Task: estimate the r²SCAN result for Sr3YSb3 (space group #11) (ISPIN = 1).
Answer: V/N 38 A^3/atom

Task: estimate the r²SCAN result for Co2Zr2TaN5 (space group #12).
Answer: ΔHf -1.1 eV/atom

Q: What does r²SCAN give for GaNb3N6 (space group #62)?
A: The crystal density is 6.05 g/cc, the energy relative to the most stable decomposition products is 170 meV atom⁻¹ and the cohesive energy per atom is 5.91 eV/atom.

Q: What does r2SCAN+U give for Ni2PtO4 (space group P2221)?
A: The V/N is 11 A^3/atom.